DFT results

compound	space group	case	method	remark	result
TeSe2	R-3m	-	HSE06+D3(BJ)	-	computed smallest direct gap 0.340 eV
Ga1 O3 Sb1	Pm-3m, #221	-	GGA-PBEsol	doubtful	mean electronic relative permittivity 11.02; long-wavelength refractive index (mean over directions) 3.320
Ga1 In3 O16 Ta4	C2, #5	-	LDA+U	-	computed band gap 3.43 eV
F1 H1 Zn1	Pmn21, #31	on the lattice of MgHF	LAK	-	mean electron effective mass 0.36 electron masses
Au1 Cr1 Pd6	P4/mmm, #123	-	GGA-PBEsol	not the ground state	density 12.60 g/cm³; mean distance to the nearest neighbour 2.707 Å; lattice constant a 5.516 Å; lattice constant c 3.845 Å; mean distance from the Au site to its 12 nearest neighbours 2.771 Å
Ba1 Pb2 Zn1	I4/mmm, #139	+1.5% uniaxial strain along [110]	SOGGA11	-	computed band gap 0.00 eV
Li1 Lu1 S2	R-3m, #166	-1.5% biaxial strain in the (0001) plane	LDA	-	volume 17.7 Å³ per atom
S6 Sn2 Zr1	P-31m, #162	-	r2SCAN+rVV10	-	density 4.113 g/cm³; mean distance to the nearest neighbour 2.572 Å; lattice constant a 6.372 Å; lattice constant c 5.982 Å; mean distance from the Zr site to its 6 nearest neighbours 2.595 Å